## Rh (Fm-3m, no. 225), (111) cleavage with Mg replacing Rh atoms at the fracture plane, 1 Mg per 4 primitive in-plane unit cells (planar density 4.0 × 10¹⁴ cm⁻²), electrically neutral cell, cleaved between layers initially 2.19 Å apart, Mg on the relaxed fracture surface
DFT (r2SCAN) results
work function Φ (of the face with Mg): 4.68 eV

## (11-20) NbSi₂ surface (P6₄22, no. 181), outer planes as cut: NbSi2/Nb2Si2/Si2/NbSi2 at depths of 0.0/1.2/1.3/2.4 Å
r2SCAN+rVV10//rev-vdW-DF2 results
remark: not checked against measurements
work function Φ: 4.30 eV
measured: NbSi2 (P6222): work function 4.18 eV (298 K)

## Cu (Fm-3m), cleavage through a sheet of Pt on Cu sites in the (111) plane, 4.52 Pt per nm² or 1 per 4 primitive cells of the plane, neutral cell, cut between atomic planes 2.06 Å apart, with Pt on the relaxed surface after cleaving
DFT (r2SCAN) results
work function Φ (of the face with Pt): 5.04 eV

## (1 3 0) ScSi surface (Cmcm, no. 63), outer planes as cut: Sc/Si/Si/Sc at depths of 0.0/0.4/1.7/2.1 Å, axes: 4.0 × 9.9 × 3.7 Å
optB88-vdW//rev-vdW-DF2 results
remark: not checked against measurements
work function Φ: 3.46 eV

## (1 0 2) Ni₂Si surface (Pnma, no. 62), outer planes as cut: Si/Ni/Ni/Ni2 at depths of 0.0/0.2/0.7/1.1 Å, axes: 5.0 × 3.7 × 7.0 Å
r2SCAN+rVV10//rev-vdW-DF2 results
remark: not checked against measurements
work function Φ: 4.93 eV
measured: Ni2Si (Pnma): work function 4.94 eV

## Al (Fm-3m), (465) surface, unreconstructed, vicinal to (111)
r2SCAN+rVV10 on rescaled PBEsol geometries results
remark: not checked against measurements
work function Φ: 4.21 eV
measured: Al (Fm-3m): work function 4.2 eV (approximate)

## (3 1 1) PtAl₂ surface (Fm-3m, no. 225), outer planes as cut: Pt/Al/Al/Pt at depths of 0.0/0.4/1.3/1.8 Å
r2SCAN+rVV10//rev-vdW-DF2 results
remark: not checked against measurements
work function Φ: 4.32 eV

## W(110) under 1.5% of biaxial compression
DFT (PBEsol) results
work function Φ: 4.96 eV